We ran PBE on the (11-20) facet of ScZnAlO<sub>4</sub> in R3m (6.4 Å slab) (remark: doubtful: it includes the strain energy of another functional's geometry) and found that its surface energy per unit area is 1.24 J/m2. When the (100) facet of ordered Si<sub>0.5</sub>Ge<sub>0.5</sub>O<sub>2</sub> in P-42<sub>1</sub>m (4.4 Å slab) is calculated with r2SCAN (remark: doubtful: it includes the strain energy of another functional's geometry), the surface energy per unit area is 0.47 J/m2. When the (0001) facet of ilmenite-type cobalt titanate (13.8 Å slab) is calculated with SevenNet-0 (machine-learned potential), the surface energy per unit area is 0.61 J/m2. When the (11-20) surface of Al3NPAs in P3m1 (7.3 Å film) is calculated with LDA (remark: doubtful: it includes the strain energy of another functional's geometry), the surface energy per unit area is 0.51 J/m2. When the (10-10) facet of lanthanum yttrium oxide in R32 (5.2 Å slab) is calculated with r2SCAN, the surface energy per unit area is 1.19 J/m2. We ran MACE-MPA-0 (machine-learned potential) on the (001) facet of orthorhombic chromium monoboride (4.3 Å slab) and found that its surface energy per unit area is 3.71 J/m2. We ran revPBE on the (11-20) facet of ordered AlP<sub>0.5</sub>As<sub>0.5</sub> in R3m (13.8 Å slab) (remark: doubtful: it includes the strain energy of another functional's geometry) and found that its surface energy per unit area is 0.69 J/m2. In experiments on Zr (α (hcp), P63/mmc), the mean surface energy is 1.9 J/m². When the (0001) facet of hcp zirconium (5.2 Å slab) is calculated with PBE, the surface energy per unit area is 1.53 J/m2. Experimentally, Pd (fcc, Fm-3m) has a mean surface energy of 2.1 J/m². When the (10-10) surface of hcp Pd in P63/mmc (7.1 Å film) is calculated with PET-OMat-S (machine-learned potential), the surface energy per unit area is 1.27 J/m2. We ran PBE on the (10-10) facet of RhCo in P6<sub>3</sub>/mmc (9.2 Å slab) and found that its surface energy per unit area is 1.92 J/m2. When the (100) facet of Li<sub>3</sub>Mg<sub>2</sub> in C2/m (21.6 Å slab) is calculated with PBE, the surface energy per unit area is 0.80 J/m2. Measurements on Cu (Fm-3m) find a mean surface energy of 1.65 J/m² (solid-vapour). When the (001) surface of Cu in Fm-3m (5.4 Å film) is calculated with PBE, the surface energy per unit area is 1.45 J/m2.